Within r2SCAN+rVV10, the SiBr4/m-HfO2(-111) adsorption system, fluorinated surface with 18.3 fluorine atoms/nm² (coverage 0.76 per nm², intact) (remark: not checked against measurements; the surface is metastable, as it has a lower form) is found to have an Ead (negative values indicate attraction to the surface) of -0.52 eV.
1,3-dimethylimidazol-2-ylidene adsorbed on Si(100)-(2×1), with one Cl on each dimer atom (coverage 0.85 per nm², intact) was studied in HSE06-D3//r2SCAN+rVV10 (remark: not checked against measurements; a bond of the surface opens), where its Ead (negative values indicate attraction to the surface) equals -1.10 eV.
SiHCl3 adsorbed on amorphous SiO2 with 4.1 OH per nm² (coverage 0.69 per nm², intact) was studied in r2SCAN+rVV10 (remark: this method missed its lab check; one small patch, and a learned potential made the glass; the surface is metastable, as it has a lower form), where its Ead (negative values indicate attraction to the surface) equals -0.63 eV.
cyclo[C(CH2CH3)(SiH3)CHCHCHCH]/NiSi2(111) adsorption system (Si-terminated surface) was studied in r2SCAN+rVV10//rev-vdW-DF2 (remark: the same calculation in rev-vdW-DF2 missed its lab check), where its adsorption energy, with more negative values meaning stronger binding equals -0.97 eV and its formation energy referenced to gas-phase CH4, SiH4 and H2 equals 7.19 eV.
Within optB88-vdW//rev-vdW-DF2, SiH3CH3 on Si-terminated MnP-type RhSi(011), axes b < a < c (remark: the same calculation in rev-vdW-DF2 missed its lab check) is found to have an adsorption energy, with more negative values meaning stronger binding of -0.47 eV and a formation energy referenced to gas-phase CH4, SiH4 and H2 of -0.22 eV.
Within HSE06-D3//r2SCAN+rVV10, Zr(MeCp)2Me(OMe) adsorbed on hydroxylated α-Al2O3(0001), with 15.3 bridging OH per nm² (coverage 0.73 per nm², intact) (remark: not checked against measurements) is found to have an Ead (negative values indicate attraction to the surface) of -1.15 eV.
Within r2SCAN+rVV10//rev-vdW-DF2, adsorbed NbF5 on Si-terminated NbSi2(10-12) (remark: the same calculation in rev-vdW-DF2 missed its lab check) is found to have an adsorption energy, with more negative values meaning stronger binding of -1.01 eV and an E_form (ref. Nb(s), HF(g), H2(g)) of -6.00 eV.
Within optB88-vdW//rev-vdW-DF2, O-precovered Mo(110) (9.1 O per nm²) with adsorbed Mo(CO)6 (1.75 nm² cell) (remark: the same calculation in rev-vdW-DF2 missed its lab check on clean surfaces) is found to have an adsorption energy, with more negative values meaning stronger binding of -3.01 eV and an adsorption energy difference from the bare surface (positive if weaker) of 1.40 eV.
Ir(MeCp)(cod) adsorbed on Ir(111) (cod: 1,5-cyclooctadiene) was studied in RPBE//rev-vdW-DF2 (remark: the same calculation in rev-vdW-DF2 missed its lab check), where its adsorption energy, with more negative values meaning stronger binding equals 0.44 eV and its E_form (ref. Ir(s), CH4(g), H2(g)) equals 17.29 eV.
AlHMe2 adsorbed on β-Si3N4(0001) with 6.0 NH2 and 6.0 NH per nm² (coverage 0.67 per nm², intact) was studied in HSE06-D3//r2SCAN+rVV10 (remark: not checked against measurements; counts from the monomer, though the vapour can be largely dimers), where its Ead (negative values indicate attraction to the surface) equals -1.72 eV.
Ru(Me-amd)2(CO)2 adsorbed on Ru(10-15) (Me-amd: N,N'-dimethylacetamidinate) was studied in r2SCAN+rVV10//rev-vdW-DF2 (remark: the same calculation in rev-vdW-DF2 missed its lab check; some starts fell apart, so it may be short-lived), where its adsorption energy, with more negative values meaning stronger binding equals -6.44 eV and its E_form (ref. Ru(s), CH4(g), NH3(g), H2O(g), H2(g)) equals 8.48 eV.
Within rev-vdW-DF2, cyclo-C(CH2CH3)CH2CH2CH2CH_ads at the Rh(211) surface (remark: this method missed its lab check) is found to have an adsorption energy, with more negative values meaning stronger binding of -2.04 eV and a ΔEf [CH4(g)/H2(g) reference] of 3.85 eV.
Within rev-vdW-DF2, SiH4 on bare NiSi(010), Miller indices referred to the Pnma cell with b as the short axis (coverage 0.89 per nm², intact) (remark: not checked against measurements; the thin slab distorts; the surface is metastable, as it has a lower form; at best metastable, as a reacted form is lower in r2SCAN+rVV10) is found to have an Ead (negative values indicate attraction to the surface) of -0.80 eV.
Within vdW-DF2, NiCp2 adsorbed on bare TiN(100) (coverage 0.86 per nm², intact) (remark: the same calculation in r2SCAN+rVV10 missed its lab check; at best metastable, as a reacted form is lower in r2SCAN+rVV10) is found to have an Ead (negative values indicate attraction to the surface) of -0.70 eV.